Within HSE06, the Mo_Hf defect in baddeleyite-type HfO2 (charge -2, spin 1, about C1 symmetry, nucleus: O with 3 Hf at 2.07 to 2.12 Å, 2.65 Å from the atom with the most spin) (remark: this charge is never the stable one) is found to have a p-projected spin magnetization within the atom's PAW sphere of 0.027 electrons.
The reaction HfCl4 → HfCl3* + Cl* on dried amorphous SiO2 with 1.4 × 10¹⁴ free OH/cm² and strained, exposed surface Si (cell footprint 1.45 nm²) was studied in HSE06-D3(BJ)//r2SCAN+rVV10 (remark: r2SCAN+rVV10 missed its lab check on barriers; one patch of a glass that a learned potential made; other bonds change too; the slab has a lower form), where its reaction barrier from the adsorbed state equals 1.04 eV, its ETS relative to the separated reactants equals -0.31 eV and its highest barrier measured from an on-path minimum equals 1.33 eV.
the gas-phase ligand exchange MoO2Br2 + Al(N(CH3)2)3 → MoO2(N(CH3)2)Br + Al(N(CH3)2)2Br was studied in ωB97X-D3(BJ), where its molar reaction entropy ΔrS at T = 298 K and p = 1 bar equals 20.4 J/(mol K) and its change in zero-point energy on reaction equals 1.4 kJ/mol.
Within ωB97M(2)//PBE0-D3(BJ), the gas-phase reaction Sn(OEt)2 → Sn(OH)(OEt) + C2H4 (remark: not checked against measurements) is found to have a ΔH(298 K) of reaction of 55.5 kJ/mol.
Within r2SCAN, a Ga atom (bonded to 4 O; 3.15 Å from the defect) at an O vacancy (charge +2; the missing O was bonded to 2 In and 1 Ga; nearest metals In at 2.5 Å, In at 2.6 Å, Ga at 2.6 Å, Ga at 3.2 Å and Zn at 3.2 Å) in amorphous InGaZnO4 generated with a cooling rate of 3 K/ps (remark: such values missed their lab check; a learned potential made the glass) is found to have a ⁷¹Ga quadrupolar coupling constant C_Q of 14.1 MHz and a quadrupole asymmetry parameter η of 0.60.
Within ωB97M-V/SMD//B3LYP-D4, the Ga–As bond-breaking reaction of the GaAs model cluster Ga(OH)2(H2O)-AsH2 with AcOH in water (extra explicit waters: 3, etchant: 1 M, path: new group binds to the metal first) (remark: this method missed its lab check; includes the metal's uptake of water; the metal may hold too few waters) is found to have an electronic energy of the pre-reaction complex with respect to the separated reactants of -70.4 kJ/mol, an electronic energy of the first transition state relative to the separated reactants (3 H transfers) of 27.6 kJ/mol, an electronic energy of the first intermediate relative to the separated reactants (with the bond whole and no new group other than water on the metal) of -31.4 kJ/mol, an electronic energy of the second transition state relative to the separated reactants (Ga-O forms and H transfer) of -15.0 kJ/mol, a ΔEel of INT2 vs. separated reactants (scissile bond intact, new non-aqua ligand on the metal) of -51.8 kJ/mol and a ΔEel of the Ga–As bond-breaking transition state TS3 vs. separated reactants of -52.7 kJ/mol.
Within r2SCAN-D4/SMD//B3LYP-D4, the aqueous cleavage of the Ge-H bond of Ge(OH)3-H by water (3 further explicit waters, in pure water, associative path) (remark: this method missed its lab check) is found to have a complexation free energy at 25 °C (reactant complex minus separated reactants) of 7.9 kJ/mol, a relative Gibbs energy of the intermediate adduct (25 °C, separated reactants taken as zero) of 62.5 kJ/mol, a Gibbs free energy ΔG at 25 °C of the second transition state, in which the Ge–H bond breaks and hydrogen is transferred, referenced to infinitely separated reactants of 116.0 kJ/mol and a product-complex free energy at 25 °C, referenced to the free reactants of -5.9 kJ/mol.
The Al_Mo defect in α-MoSi2 (#139) was studied in RPBE (remark: not checked against measurements), where its relaxation volume ΔV_rel equals 3.9 Å3, its biaxial strain coefficient of the formation energy, (001) plane, tensile strain positive equals -120 meV/% and its ∂E_form/∂ε for [100] uniaxial loading with free lateral relaxation, tensile strain positive equals -45 meV/%.
the aqueous cleavage of the Si-N bond of Si(NH2)3-NH2 (a cluster model of silicon nitride) by H2SO4 (3 further explicit waters, etchant at 1 mol/L, its parts already together, an alternative to the lowest path found, associative path) was studied in ωB97M-V/SMD//B3LYP-D4 (remark: this method missed its lab check; ωB97M-V's Si-N barriers are far below those from measured etch rates), where its Gibbs free energy barrier at 25 °C (largest rise from the reactants or any preceding minimum) equals 36.0 kJ/mol.
An N atom (bonded to 3 C) of gaseous N,N'-diisopropyl-N'',N''-dimethylguanidine (Hguan) (isolated molecule) was studied in RPBE ΔSCF on r2SCAN+rVV10 geometries, where its EB(N 1s) (E_vac = 0, calibrated to one experimental line) equals 404.63 eV and its N 1s chemical shift referenced to the nitrogen atom bonded to 3 H in the free NH3 molecule equals -0.89 eV.
gaseous NH2Br (name: bromoamine) was studied in r2SCAN-D4//ωB97X-D3(BJ) (remark: this method's mean absolute error is over its lab check's limit), where its vertical ionization energy equals 9.80 eV.
Interstitial O in bixbyite In2O3 (Ia-3) (net spin 1 μB at charge -1 and 0 μB at charge -2) was studied in HISS (remark: one charge is never the lowest (negative U); the host also self-traps holes; such values missed their lab check), where its vertical photoluminescence energy for hole capture at charge -2 equals 1.13 eV.
Within r2SCAN on r2SCAN+rVV10 geometries, a surface Rh atom (bonded to H and 9 Rh; level with the adsorbate-free surface's top heavy atom; one of 4 alike) beside reacted H2S (split into S (on Rh) and 2 × H (on Rh)) on adsorbate-free Rh(111) (areal coverage of 1.01 per square nanometer) (remark: other products may be lower) is found to have a net Bader charge of the rhodium atom in the ground state of 0.00 e and a Bader charge of Rh with the core hole (hole charge included) of -0.12 e.
A Ga atom (bonded to 5 O at 1.84 to 2.11 Å) in amorphous gallium zinc oxide with an atomic Ga:Zn ratio of 5:1 (quenched structure 1, no defects) was studied in HSE06 on r2SCAN geometries (remark: such values missed their lab check; a learned potential made the glass), where its ⁷¹Ga quadrupolar coupling constant C_Q equals 14.1 MHz.
the entrance-channel complex of the gas-phase MoO2F2 + AlH3 → MoH(O)2F + AlH2F exchange reaction (singlet state) was studied in r2SCAN-D4//ωB97X-D3(BJ) (remark: not checked against measurements), where its enthalpy minus the summed enthalpies of the isolated reactants, all at 298 K equals -134.5 kJ/mol.
O on C's site next to P on Si's site in 4H-SiC (P63mc) (4H polytype, charge +2, spin 1/2, on the hexagonal site of C and the quasi-cubic site of Si, about Cs symmetry, nucleus: Si with 4 C at 1.87 to 1.92 Å, 3.09 Å from the atom with the most spin, mean of 2 alike) was studied in PBEsol on HSE06 geometries (remark: the isotropic part lacks core polarization), where its isotropic HFCC of ²⁹Si equals -14.0 MHz and its ²⁹Si anisotropic HFCC A_aniso (A∥ = A_iso + 2A_aniso) equals -1.04 MHz.
Interstitial Rh in α-Al2O3 (R-3c) (net spin 2 μB at charge +1 and 1 μB at charge 0) was studied in HISS (remark: this method missed its lab check), where its transition level ε(+/0) measured from the VBM equals 6.48 eV and its transition level ε(+/0) measured down from the CBM equals 2.97 eV.
Within r2SCAN+rVV10, polar o-HfO2 with 18.8% of the cations replaced by Ce (cell relaxed to zero stress, single Hf26Ce6O64 SQS, all units switched together via the tetragonal structure) (remark: not checked against measurements) is found to have a transition-state energy for polarization switching, relative to the initial polar state of 40.7 meV per formula unit, an energy of the switched state referenced to the as-built state, dopants staying on the same sites of 1.1 meV per formula unit and a ½ΔP on switching, c-axis component of 45.6 μC/cm2.
Within optB88-vdW//rev-vdW-DF2, H transfer from Co(acac)2* to the Co(0001) surface to give Co(CH3C(O)CHC(CH2)O)(acac)* + H* (acac: acetylacetonate) (remark: the same calculation in rev-vdW-DF2 missed its lab check; it probably has a faster way to split) is found to have an activation energy (Ea) relative to the adsorbed reactant state of 0.43 eV and an ETS relative to the gas-phase reactant of -2.08 eV.
a stack of monoclinic HfO2(010) between TiN(001) electrodes with 3.7 more O per nm² was studied in PBEsol (remark: one small model of the interface), where its net electron gain of the electrode per interface area, Bader partitioning equals -4.13 per nm².
the CH4 adsorbate on the Hf/N-terminated HfN(100) facet was studied in RPBE//rev-vdW-DF2 (remark: the same calculation in rev-vdW-DF2 missed its lab check; the program warned about an electronic state), where its ΔE_ads (negative for stable adsorption) equals 0.14 eV.
Within r2SCAN, an O atom (bonded to 2 Ga and 1 Zn; 3.01 Å from the defect) at interstitial H (charge +1; as a hydroxyl; nearest metals Ga at 2.5 Å, Zn at 2.6 Å, Zn at 2.6 Å, Zn at 2.7 Å and Zn at 2.7 Å) in In-Ga-Zn oxide (amorphous, 1:3:2 metal atomic ratio) (remark: such values missed their lab check; a learned potential made the glass) is found to have a ¹⁷O quadrupole coupling constant (C_Q) of 4.82 MHz and a quadrupole asymmetry parameter η of 0.40.
An isolated [2-1-10] nanowire with a diameter of 0.43 nm, made of WC (#187) (4-atom W2C2 repeat unit, axial transport at 300 K) was studied in PBEsol on rescaled r2SCAN geometries (remark: not checked against measurements; partly reconstructed from the ideal cut), where its Sharvin conductance at a Fermi-level offset of -0.2 eV equals 2.09 G₀, its Sharvin conductance at a Fermi-level offset of -0.1 eV equals 2.86 G₀, its Sharvin conductance at a Fermi-level offset of +0.1 eV equals 3.00 G₀ and its Sharvin conductance at a Fermi-level offset of +0.2 eV equals 2.98 G₀.
Within r2SCAN+rVV10//rev-vdW-DF2, the reaction MoO2F2(g) + SiH(CH3)3(g) → Mo(s) + SiF2(g) + 2 CO(g) + 7/2 H2(g) + CH3(g) (remark: this method missed its lab check, putting depositions too far uphill) is found to have an E_elec(products) − E_elec(reactants) of 7.13 eV, a ΔrG at 200 °C, pi = 1 bar for every gas of 2.84 eV, a ΔrG at 300 °C, pi = 1 bar for every gas of 2.11 eV and a ΔrG at 400 °C, pi = 1 bar for every gas of 1.38 eV.